Computed values

1. Ag2HgGeTe3S [Cm, #8]: r2SCAN+rVV10 and r2SCAN (remark: signs depend on the cell's orientation) piezoelectric strain constant d11 -49.8 pC/N, piezoelectric strain constant d12 11.8 pC/N, piezoelectric strain constant d13 28.5 pC/N, piezoelectric strain constant d15 1.1 pC/N, piezoelectric strain constant d24 -6.8 pC/N, piezoelectric strain constant d26 -7.7 pC/N
2. titanium oxide (Ti3O) [P-31c, #163], 600 K: r2SCAN (remark: metallic, and in good metals electrons carry most of the heat; by PBEsol, their part is 5.8 W/(m K) at 300 K; the lattice part leaves out scattering by electrons, so may be too high) lattice heat conductivity 8.5 W m-1 K-1, isotopically pure lattice thermal conductivity 8.7 W m-1 K-1, lattice thermal conductivity κL for 100 nm grains 6.6 W m-1 K-1, lattice thermal diffusivity (D_lat) 2.9 mm²/s, ρc_v 2.93 MJ/(m³ K), heat-capacity-weighted phonon–phonon linewidth in per cent of frequency 1.5
3. molybdenum bromide (MoBr3) [P6_3/mcm, #193], 600 K: r2SCAN+U+rVV10 lattice heat conductivity 1.7 W m-1 K-1, isotopically pure lattice thermal conductivity 1.7 W m-1 K-1, lattice thermal conductivity κL for 100 nm grains 1.4 W m-1 K-1, lattice thermal diffusivity (D_lat) 1.2 mm²/s, ρc_v 1.37 MJ/(m³ K), heat-capacity-weighted phonon–phonon linewidth in per cent of frequency 3.8
4. ZnSnSbP [Cc], holes: HSE06+SOC S (600 K, doping 1e+18 cm⁻³) 474 μV K⁻¹, S (600 K, doping 1e+19 cm⁻³) 283 μV K⁻¹, S (600 K, doping 1e+20 cm⁻³) 138 μV K⁻¹, S (600 K, doping 1e+21 cm⁻³) 61 μV K⁻¹